At the r2SCAN level, ScInZr2C4 [Cmmm] shows a heat of formation of -0.21 eV/atom.